r2SCAN meta-GGA gives V_C near the SiO₂/4H-SiC(11̄00) interface (0.2 Å into 4H-SiC from interface 1, site bonded to 1 O + 3 Si) (remark: one site in one model; one charge is only metastable; the defect moves or rebonds away from this site; its rebonding leaves an atom further out short of a bond; not converged with the cell's size; the same calculation in HSE06 missed its lab check) a 0/-2 CTL referenced to the 4H-SiC VBM of 3.32 eV and a -1/-2 CTL referenced to the 4H-SiC VBM of 3.31 eV.